GW (G0W0@HSE06) predicts that RbNaCdS2 (I-4m2) has a calculated lowest direct bandgap of 3.257 eV.
HSE06 gives MgTa3B8 (P6/mmm) a lowest q = 0 optical phonon frequency ν_opt (minus sign if imaginary) of 88.77 cm⁻¹.
HSE06 predicts that Hf2CuH2 (I4/mmm) (remark: doubtful: it relaxed to a cell whose proportions differ from the given one's by over 8%) has an average DOS within approximately ±0.2 eV of the Fermi level of 0.248 states/eV per atom, a VRH shear modulus G of 50.81 GPa, a Young's modulus E in the Hill approximation of 136.3 GPa, an elastic constant C11 of 203.5 GPa, an elastic constant C12 of 102.9 GPa and an elastic constant C13 of 120.2 GPa.
r2SCAN predicts that CaBiO3 (R3) has an a-axis lattice constant of 5.881 Å, a unit-cell edge length c of 14.83 Å, a ρ of 6.662 g/cm³, a mean nearest-neighbor separation of 2.179 Å and an average nearest-neighbor distance around Ca (CN = 6) of 2.372 Å.
HSE06 gives dicobalt carbide (Pnnm) (uniaxially strained by -1.2% along [100]) an average DOS within approximately ±0.2 eV of the Fermi level of 0.461 states/eV per atom, a strain energy of 1.099 meV per atom and an axial stress under uniaxial loading (tensile positive) of -3.152 GPa.
LDA gives AlBAs2 (R3m) (ε_biax = +2% in the (0001) plane, all other strains zero) a strain energy of 9.034 meV per atom and a direction-averaged in-plane stress σ_ip (positive for tension) of 3.938 GPa.
PBEsol predicts that Li2Tl2STe3 (C2) (+1% biaxial strain in the (001) plane, other dimensions held) has a calculated lowest direct bandgap of 0.593 eV.
HSE12s predicts that BaGaAs (P3m1) (lattice parameters set to BaGaSb values) has a calculated energy band gap of 0.7 eV.
HSE06 gives Sn2F3Br (Cmcm) (lattice parameters set to Sn2F3I values) a calculated energy band gap of 3.6 eV.
PET-OMat-S (machine-learned potential) gives Cd2SnSiP4 (I-4) an average volume per atom of 24 Å³ per atom.
rVV10 gives 3R graphite (carbon) (uniaxially strained by +2% along [11-20]) a strain energy of 10.84 meV per atom and an axial stress under uniaxial loading (tensile positive) of 19.15 GPa.
r2SCAN gives Pt2Mo-type VNi2 (Immm) (-1.6% biaxial strain in the (001) plane) (remark: without LO-TO splitting) a highest Γ-point phonon frequency of 294 cm⁻¹.
LDA gives TiAgAl2 (P-6m2) (remark: without LO-TO splitting) a highest Γ-point phonon frequency of 337 cm⁻¹.
PBEsol predicts that In6Sb3Te2Se (C2/m) has an average DOS within approximately ±0.4 eV of the Fermi level of 0.373 states/eV per atom.
optB88-vdW gives TiIrPtNi (Pmmm) an average DOS within approximately ±0.2 eV of the Fermi level of 0.809 states/eV per atom and an average band velocity magnitude at E_F of 2.765 10⁵ m/s.
rVV10 gives Li2TiCl6 (R-3) an average volume per atom of 21 Å³ per atom.
r2SCAN+D3(BJ) predicts that InGa3Te2Se2 (R3m) has an a-axis lattice constant of 3.974 Å, a unit-cell edge length c of 50.09 Å, a ρ of 5.359 g/cm³, a mean nearest-neighbor separation of 2.557 Å, a smallest first-neighbour distance of selenium of 2.525 Å and a first-shell Se bond distance (max.) of 2.528 Å.
PET-OMAD-S+D3(BJ) (machine-learned potential) predicts that MgHg2Zn3Te6 (P3m1) (uniaxially strained by -3.6% along [0001]) has a strain energy of 8.380 meV per atom and an axial stress under uniaxial loading (tensile positive) of -2.462 GPa.
PBEsol predicts that Ag2PbBr4 (C2/m) (ε_biax = -0.75% in the (010) plane) (remark: doubtful) has a strain energy of 0.222 meV per atom.
optB88-vdW predicts that GaAlNP (P3m1) ([11-20] axis strained by -2.25%, remaining dimensions unchanged) has a strain energy of 4.627 meV per atom and an axial stress under uniaxial loading (tensile positive) of -4.290 GPa.
r2SCAN+SOC gives MgTiAuLi (F-43m) an E_form of -0.4 eV/atom.
MACE-MPA-0 (machine-learned potential) predicts that Sr2K2NiO2Te2 (I4/mmm) (remark: not the ground state) has a VRH shear modulus G of 13.38 GPa, a Young's modulus E in the Hill approximation of 35.15 GPa, an elastic constant C11 of 46.17 GPa, an elastic constant C12 of 38.28 GPa, an elastic constant C13 of 14.60 GPa and an elastic constant C33 of 57.44 GPa.
PBEsol gives SrCa2AuN (P4/mmm) an E_form of -0.7 eV/atom.
HSE06 predicts that SrGaSi (P-6m2) has an average volume per atom of 24 Å³ per atom.